formula; case; theory; remark; result
a-HfO₂ with a surface OH coverage of 6.7 per nm²; "reaction O-H* + Hf(MeCp)2Me(OMe) → O-Hf(MeCp)2(OMe)* + CH4 (Hf(MeCp)2Me(OMe) = methoxo(methyl)bis(methylcyclopentadienyl)hafnium) at a full inhibitor layer of (dimethylamino)trimethylsilane (bound by SiMe3(NMe2) + H* → SiC3H9* + C2H7N; 2.5 per nm²), lateral cell area: 1.19 nm²"; rev-vdW-DF2//r2SCAN+rVV10; "not checked against measurements; a spectator ligand has slipped on or left its metal; one patch of a glass that a learned potential made"; "transition-state energy (relative to the separated reactants) 1.95 eV; activation barrier (from the adsorbed state) 2.62 eV; shift of the transition-state energy by the inhibitor (inhibited less uninhibited surface, each at its best site) 2.35 eV"
amorphous SiO2 with 4.1 OH per nm²; "reaction O-H* + MoCl5 → O-MoCl4* + HCl at a full inhibitor layer of trimethoxy(phenyl)silane (bound by SiPh(OMe)3 + H* → SiC8H11O2* + CH4O; 2.1 per nm²), less one molecule per cell,, 1.45 nm² cell"; rev-vdW-DF2//r2SCAN+rVV10; "not checked against measurements; one patch of a glass that a learned potential made; the reference layer relaxed to a lower form; the slab has a lower form"; "transition-state energy (relative to the separated reactants) 0.17 eV; activation barrier (from the adsorbed state) 1.17 eV; shift of the transition-state energy by the inhibitor (inhibited less uninhibited surface, each at its best site) 0.48 eV; reaction energy (from the separated reactants to the adsorbed products) -0.65 eV; reaction energy (from the separated reactants to the separated products) -0.33 eV"